BEEF-vdW, on RPBE's structures gives the (10-10) facet of hexagonal MoN (molybdenum mononitride) (P63/mmc) an adsorption energy of H by BEEF-vdW of -0.55 eV, an adsorption energy of N by BEEF-vdW of -0.66 eV and an adsorption energy of H less that of N by BEEF-vdW of 0.11 eV.